Simulation summary

- oxidation of the Si-Si bond in the Si(OH)3-Si(OH)3 cluster (a model for silicon) by the HO2⁻ anion in aqueous medium, stepwise oxidation mechanism, 3 additional explicit waters, etchant concentration 1 mol/L: ωB97M-V/C-PCM//B3LYP-D4 (remark: this method missed its lab check) reactant-complex free energy at 25 °C, referenced to the free reactants -21.5 kJ mol⁻¹, ΔG_TS1 referenced to the separate reactants (Si–O bond making and H transfer, T = 25 °C) -2.7 kJ mol⁻¹, relative Gibbs energy of the intermediate (bond unbroken, 25 °C, separated reactants = 0) -16.4 kJ mol⁻¹, free energy of the second transition state (formation of the Si-O bond, cleavage of the Si-Si and O-O bonds and 2 hydrogen transfers) with respect to the isolated reactants at 25 °C 1.4 kJ mol⁻¹, free energy of the product complex with respect to the isolated reactants at 25 °C -633.2 kJ mol⁻¹
- the aqueous cleavage of the Si-C bond of Si(CH3)(OH)2-CH3 (a cluster model of a low-k organosilicate) by HF2⁻, 3 further explicit waters, etchant at 1 mol/L, associative path: ωB97M-V/SMD//B3LYP-D4 (remark: this method missed its lab check) reactant-complex free energy at 25 °C, referenced to the free reactants 15.9 kJ mol⁻¹, G(TS1) − G(separated reactants) for Si–F formation at 25 °C 64.6 kJ mol⁻¹, ΔG of the adduct intermediate with respect to the separate reactants at 25 °C 62.0 kJ mol⁻¹, Gibbs energy of the Si–C cleavage/H-transfer transition state (TS2) at 25 °C measured from the reactants at infinite separation 151.8 kJ mol⁻¹, free energy of the product complex with respect to the isolated reactants at 25 °C -91.3 kJ mol⁻¹
- aqueous oxidation of the SiH2-Si back bond at an edge site of an H-capped Si10 cluster modelling silicon (100), by H2O2 with F⁻, 1 mol dm⁻³ preassociated etchant, 3 further water molecules treated explicitly, oxidation in more than one elementary step: PBE0-D3(BJ)/SMD//B3LYP-D4 (remark: this method missed its lab check) reactant-complex free energy at 25 °C, referenced to the free reactants 21.3 kJ mol⁻¹, Gibbs free energy of the first transition state (Si-O bond formation and 2 H transfers) relative to the separated reactants at 25 °C 68.9 kJ mol⁻¹, ΔG of the adduct intermediate with respect to the separate reactants at 25 °C 67.2 kJ mol⁻¹, Gibbs energy at 25 °C of the second activated complex (formation of Si–O, scission of Si–Si and O–O, transfer of hydrogen) taking the separated reactants as zero 92.2 kJ mol⁻¹, free energy of the product complex with respect to the isolated reactants at 25 °C -427.7 kJ mol⁻¹
- aqueous cleavage of the Si-O bond of Si(OH)3-OH by water (helped by acetic acid), associative pathway, 3 additional explicit waters, etchant concentration 1 mol/L: PBE0-D3(BJ)/SMD//B3LYP-D4 (remark: this method missed its lab check) reactant-complex free energy at 25 °C, referenced to the free reactants 7.8 kJ mol⁻¹, Gibbs free energy of the first transition state (Si-O bond formation and 2 H transfers) relative to the separated reactants at 25 °C 64.8 kJ mol⁻¹, ΔG of the adduct intermediate with respect to the separate reactants at 25 °C 53.1 kJ mol⁻¹, ΔG of TS2 vs. separated reactants (Si–O cleavage, 25 °C) 56.2 kJ mol⁻¹, free energy of the product complex with respect to the isolated reactants at 25 °C 10.9 kJ mol⁻¹
- water-induced splitting of the Si–N linkage of SiF3-NHSiF3 (a molecular model of silicon nitride) in aqueous media, model with 3 extra explicit waters, reacting associatively in pure water: ωB97M-V/C-PCM//B3LYP-D4 (remark: this method missed its lab check) reactant-complex free energy at 25 °C, referenced to the free reactants 16.8 kJ mol⁻¹, G(TS1) − G(separated reactants) for Si–O formation at 25 °C 25.7 kJ mol⁻¹, ΔG(INT1, adduct) at 25 °C relative to separated reactants -7.7 kJ mol⁻¹, G_rel of intermediate 2 (adduct, 25 °C, reference: reactants at infinite separation) -7.0 kJ mol⁻¹, ΔG‡ of TS3 (step with 2 H transfers) with respect to the separated reactants at 25 °C 24.2 kJ mol⁻¹, ΔG(INT3, adduct) vs. separated reactants at 25 °C -5.1 kJ mol⁻¹
- aqueous Si-N bond scission in SiF3-NHSi(NH2)3 (a cluster representing silicon nitride) by HF in the presence of H3O⁺, associative route in 1 M pre-associated etchant with 3 extra explicit solvent waters: ωB97M-V/C-PCM//B3LYP-D4 (remark: this method missed its lab check) reactant-complex free energy at 25 °C, referenced to the free reactants -37.9 kJ mol⁻¹, Gibbs free energy of the first transition state (Si-F bond formation and 2 H transfers) relative to the separated reactants at 25 °C -12.9 kJ mol⁻¹, ΔG(INT1, adduct) at 25 °C relative to separated reactants -85.4 kJ mol⁻¹, free energy of the hydrogen-transfer transition state TS2 with respect to the isolated reactants at 25 °C -40.2 kJ mol⁻¹, G_rel of intermediate 2 (adduct, 25 °C, reference: reactants at infinite separation) -65.5 kJ mol⁻¹, Gibbs energy of the third activated complex (Si-O bond forming) minus the summed Gibbs energies of the individual reactants at 25 °C -56.8 kJ mol⁻¹
- hydrolytic cleavage of the molybdenum–oxygen bond of the MoO3 model compound MoO2(OH)-OMoO2OH by H3O⁺ in aqueous acid, with 4 extra water molecules treated explicitly, 1 mol L⁻¹ etchant, via hydrolysis: PBE0-D3(BJ)/SMD//B3LYP-D4 (remark: this method missed its lab check; includes the metal's uptake of water; the metal may hold too few waters; forms with a further bridge, which can be much lower, were left out) reactant-complex free energy at 25 °C, referenced to the free reactants 34.5 kJ mol⁻¹, relative Gibbs free energy of the Mo–O cleavage TS at 25 °C (separated reactants = 0) 65.5 kJ mol⁻¹, free energy of the product complex with respect to the isolated reactants at 25 °C 36.7 kJ mol⁻¹
- the aqueous oxidation of the Si-Si bond of SiH(NH2)2-SiH3 (a cluster model of silicon-rich nitride) by HO2⁻, 3 further explicit waters, etchant at 1 mol/L, multistep oxidation: ωB97M-V/C-PCM//B3LYP-D4 (remark: this method missed its lab check) reactant-complex free energy at 25 °C, referenced to the free reactants 21.9 kJ mol⁻¹, G(TS1) − G(separated reactants) for Si–O formation at 25 °C 28.8 kJ mol⁻¹, ΔG of the adduct intermediate with respect to the separate reactants at 25 °C 1.8 kJ mol⁻¹, Gibbs free energy change from the free reactants to the second transition state (Si–O bond forms as the Si–Si and O–O bonds break) at 25 °C 26.0 kJ mol⁻¹, free energy of the product complex with respect to the isolated reactants at 25 °C -547.6 kJ mol⁻¹